bare Ru(0001), reaction Ru(acac)2(CO)2 → Ru(acac)(CO)2* + acac* (Ru(acac)2(CO)2 = bis(acetylacetonato)dicarbonylruthenium) at a full inhibitor layer of acetic acid (bound by AcOH → C2H3O2* + ½ H2; 7.6 per nm²), 1.57 nm² cell, gas at 10 Pa; transition-state theory on r2SCAN+rVV10 (remark: not checked against measurements; a surface atom is drawn up, over an unknown barrier; from a constrained structure, not a true saddle; the final products' energy is unknown; with estimated vibrations); log10 of the net turnover frequency in s⁻¹ at 150 °C, neglecting competing reactions -83.9; log10 of the net turnover frequency in s⁻¹ at 250 °C, neglecting competing reactions -68.5; log10 of the net turnover frequency in s⁻¹ at 350 °C, neglecting competing reactions -58.1
clean tungsten (110) surface, reaction Mo(NtBu)2(NMe2)2 → Mo(NtBu)2(NMe2)* + NMe2* (Mo(NtBu)2(NMe2)2 = bis(tert-butylimido)bis(dimethylamido)molybdenum) at a full inhibitor layer of butanethiol (bound by BuSH → C4H9S* + ½ H2; 6.1 per nm²), less one molecule per cell,, 1.48 nm² slab cell, gas phase at 10 Pa; transition-state theory on rev-vdW-DF2//r2SCAN+rVV10 (remark: not checked against measurements; a surface atom is drawn up, over an unknown barrier; from a constrained structure, not a true saddle; the final products' energy is unknown; the reference layer relaxed to a lower form; with estimated vibrations); log10 of the net turnover frequency in s⁻¹ at 150 °C, neglecting competing reactions -79.3; log10 of the net turnover frequency in s⁻¹ at 250 °C, neglecting competing reactions -65.4; log10 of the net turnover frequency in s⁻¹ at 350 °C, neglecting competing reactions -56.0
chlorinated monoclinic HfO2(-111) slab with a terminal Cl density of 2.3 nm⁻² and a bridging Cl density of 6.9 nm⁻², reaction Cl* + Hf(MeCp)2Me(OMe) → Me* + Hf(MeCp)2Cl(OMe) (Hf(MeCp)2Me(OMe) = methoxo(methyl)bis(methylcyclopentadienyl)hafnium), 1.31 nm² slab cell, gas phase at 10 Pa; transition-state theory on optB88-vdW//r2SCAN+rVV10 (remark: r2SCAN+rVV10 missed its lab check on sticking probabilities; includes the strain of a crowded layer); log10 of the net turnover frequency in s⁻¹ at 150 °C, neglecting competing reactions -14.8; log10 of the net turnover frequency in s⁻¹ at 250 °C, neglecting competing reactions -12.8; log10 of the net turnover frequency in s⁻¹ at 350 °C, neglecting competing reactions -11.4; log10 of the net turnover frequency in s⁻¹ at 450 °C, neglecting competing reactions -10.4
amorphous SiO2 with 4.1 OH per nm², reaction O-H* + Cu(dmap)2 → O-Cu(dmap)* + Hdmap (Cu(dmap)2 = bis(1-dimethylamino-2-propoxo)copper) at a full inhibitor layer of (dimethylamino)trimethylsilane (bound by SiMe3(NMe2) + H* → SiC3H9* + C2H7N; 2.8 per nm²), less one molecule per cell,, 1.45 nm² cell, gas at 10 Pa; transition-state theory on rev-vdW-DF2//r2SCAN+rVV10 (remark: not checked against measurements; an unconfirmed saddle; one patch of a glass that a learned potential made; the slab has a lower form; with estimated vibrations); log10 of the net turnover frequency in s⁻¹ at 150 °C, neglecting competing reactions -4.9; log10 of the net turnover frequency in s⁻¹ at 250 °C, neglecting competing reactions -4.6; log10 of the net turnover frequency in s⁻¹ at 350 °C, neglecting competing reactions -4.3